Rb(O2)3 (space group C2/c) | r2SCAN shifted to the HSE06 gap | refractive index at 589 nm normal to the bc plane 0.45 | refractive index for 589 nm light polarised parallel to the c-axis 1.38 | index of refraction for b-polarized light (589 nm) 1.76
Ba₂PdAgAl₆ (space group R3̄m, #166) | DFT-r2SCAN | E_form -0.40 eV/atom
CuRhTe₄ (space group P2/m, #10) | r2SCAN+rVV10 | elastic tensor component C44 27.5 GPa | elastic tensor component C55 26.3 GPa | elastic tensor component C66 29.2 GPa | elastic tensor component C15 -4.1 GPa | elastic tensor component C25 11.9 GPa | elastic tensor component C35 -5.5 GPa
ScPd₁₄Ga (space group P4/mmm, #123) | DFT-r2SCAN | C_abs/V of a small sphere in water (400–700 nm) 16 μm²/μm³ | C_abs/V of a small sphere in water (700–1350 nm) 3.9 μm²/μm³
Hf₂SeS₂ (space group Immm, #71) | DFT-r2SCAN | Hf–S nearest-neighbor distance 2.52 Å | Hf–Se nearest-neighbor distance 2.67 Å
Nd3FeO6 (space group Cmc21) | r2SCAN+U | hole effective density of states (Nv) at 300 K 4.8e+20 per cm³ | splitting between the top valence band and the next same-spin band 0.01 eV | energy distance to the opposite-spin VBM 0.25 eV
Ni2Pd8Al (space group C2/m) | DFT-r2SCAN | E_form -0.22 eV/atom
Ge(SO₃)₂ (space group P2₁/c, #14) | DFT-r2SCAN | energy spacing of the two uppermost valence bands 0.00 eV